1. Fe₂Co₄GaSi in R3̄m: r2SCAN, with a core hole average Co 2p3/2 binding energy (core-hole method) 778.68 eV, span of 2p3/2 XPS binding energies over all cobalt sites 0.05 eV
2. VFeCo₄Ga₂ in R3̄m: r2SCAN, with a core hole average Co 2p3/2 binding energy (core-hole method) 778.48 eV, span of 2p3/2 XPS binding energies over all cobalt sites 0.06 eV